Calculated properties

## bare Cu(111), reaction Mn(iPr-amd)2 → C16H33MnN4* + H* (by C-H scission; Mn(iPr-amd)2 = bis(N,N'-diisopropylacetamidinato)manganese), 1.48 nm² cell, gas at 10 Pa
transition-state theory on optB88-vdW//r2SCAN+rVV10 results
remark: r2SCAN+rVV10 missed its lab check on sticking probabilities; crowded by its periodic images; the adsorbed molecule has a nearly broken bond; with estimated vibrations
Arrhenius activation energy at 250 °C, relative to the adsorbed state: 1.10 eV
log10 of the rate constant from the adsorbed state in s⁻¹ at 250 °C: 4.5

## F-terminated amorphous HfO2 (6.7 F nm⁻²), reaction F* + Hf(NEtMe)4 → NEtMe* + HfF(NEtMe)3 (Hf(NEtMe)4 = tetrakis(ethylmethylamido)hafnium), cell footprint 1.19 nm², gas pressure set to 10 Pa
transition-state theory on ωB97M-V//r2SCAN+rVV10 results
remark: r2SCAN+rVV10 missed its lab check on sticking probabilities; a higher saddle may lie on the way; crowded by its periodic images; one patch of a glass that a learned potential made; the slab has a lower form
Arrhenius activation energy at 250 °C, relative to the adsorbed state: 0.59 eV
log10 of the rate constant from the adsorbed state in s⁻¹ at 250 °C: 5.6
log10 of the reverse rate constant in s⁻¹ at 250 °C: 9.1
log10 of the one-way (forward) rate per site in s⁻¹ at 250 °C, with no reverse reaction: 4.0

## distorted bare cubic TaN(100) surface, reaction Ru(EtCp)2 → Ru(EtCp)* + EtCp* (Ru(EtCp)2 = bis(ethylcyclopentadienyl)ruthenium), cell footprint 1.54 nm², gas pressure set to 10 Pa
transition-state theory on r2SCAN+rVV10 results
remark: this method missed its lab check on sticking probabilities; a higher saddle may lie on the way; a structure isn't fully relaxed; the ideal slab's distortion is peculiar to this cell; the saddle may be that of another motion
Arrhenius activation energy at 250 °C, relative to the adsorbed state: 0.86 eV
log10 of the frequency factor for reaction of the adsorbed molecule in s⁻¹ at 250 °C: 12.4
log10 of the rate constant from the adsorbed state in s⁻¹ at 250 °C: 4.1
log10 of the reverse rate constant in s⁻¹ at 250 °C: -10.0
log10 of the reaction probability at 250 °C: -2.8

## bare TiN(100), reaction Ru(EtCp)2 → C14H17Ru* + H* (by C-H scission, on the surface's metal atoms; Ru(EtCp)2 = bis(ethylcyclopentadienyl)ruthenium) at a full inhibitor layer of methanesulfonic acid (bound by MeSO3H → CH3SO3* + ½ H2; 5.6 per nm²), 1.78 nm² cell, gas at 10 Pa
transition-state theory on r2SCAN+rVV10 results
remark: not checked against measurements; a surface atom is drawn up, over an unknown barrier; from a constrained structure, not a true saddle; its electronic state is in doubt; the final products' energy is unknown; with estimated vibrations
log10 of the net rate per site in s⁻¹ at 150 °C, ignoring competing reactions: -71.9
log10 of the net rate per site in s⁻¹ at 250 °C, ignoring competing reactions: -58.4
log10 of the net rate per site in s⁻¹ at 350 °C, ignoring competing reactions: -49.1